Within DD-PBE0 on HSE06 geometries, the Cl_O–Ta_Zr complex in monoclinic ZrO2 (charge 0, spin 1, on the O site with 3 Zr at a mean 2.09 Å, about C1 symmetry, nucleus: Cl with 1 Ta at 2.36 Å, 2 Zr at 2.44 to 2.61 Å and 3 O at 2.65 to 2.71 Å, part of the defect, 2.36 Å from the atom with the most spin) (remark: the isotropic part lacks core polarization) is found to have an isotropic ³⁵Cl hyperfine coupling a of -3.09 MHz and an axial ³⁵Cl hyperfine coupling b (A∥ = a + 2b) of -0.90 MHz.